Computed values

Crystal; Space group; System; Method; Remark; Solute-vacancy binding energy (positive if they attract) [eV]
Al3Ru2; I4/mmm; bismuth diffusion via vacancies, on the Al sublattice, in a pair with one Al vacancy; optB86b-vdW on r2SCAN geometries; not checked against measurements; 0.85
tantalum disilicide (TaSi2); P6222; iridium diffusion via vacancies, on the Ta sublattice, in a pair with one Ta vacancy; r²SCAN; not checked against measurements; 0.44
titanium nitride (TiN); Fm-3m; rhodium diffusion via vacancies, on the N sublattice, in a pair with one N vacancy; optB86b-vdW on r2SCAN geometries; not checked against measurements; 0.04
AuAl2; Fm-3m; Ga migration by the vacancy mechanism, on Al's site, paired with a vacancy of Al; optB86b-vdW on r2SCAN geometries; not checked against measurements; 0.08